Compound, System, Method, Quadrupole coupling constant CQ(²⁷Al) [MHz], Quadrupole asymmetry parameter, Local spin population from Voronoi analysis [electrons], Atomic s spin population ρs (PAW sphere) [electrons], Spin-up minus spin-down p occupation in the atom's PAW sphere [electrons], d contribution to the site's PAW-sphere spin magnetisation [electrons]
theta-Al2O3, "V_Al-V_O associate, charge -2, spin 1/2, on the Al site with 4 O at a mean 1.77 Å and the O site with 3 Al at a mean 1.83 Å, about Cs symmetry, nucleus: Al with 4 O at 1.75 to 1.81 Å, 3.29 Å from the atom with the most spin", HSE06 hybrid DFT, 6.24, 0.00, 0.009, 0.003, 0.003, 0.001